Formula & Space group & Method & Result \\
\hline
Sn$_{3}$Ni$_{2}$Sr$_{3}$ & C2/m & r2SCAN meta-GGA & K$_{0}$ 41 GPa \\
La2AuTe & Cmcm & r2SCAN+rVV10 & unscreened plasma energy of the conduction electrons 2.73 eV; unscreened plasma energy (minimum over polarisation directions) 2.04 eV; lowest bulk plasmon energy 12.15 eV; localized surface plasmon resonance quality factor −ε$_{1}$/ε$_{2}$ at 633 nm 0.08; solar energy absorption of an opaque layer 52 %; T$_{vis}$ of a 10 nm film 57 % \\